First-principles data

Task: estimate the SevenNet-l3i5 (machine-learned potential) result for InScN2 (P-3m1) (P-3m1 order with 25% unlike pairs).
Answer: energy relative to the P-3m1 order with 50% unlike pairs -8.981 meV/atom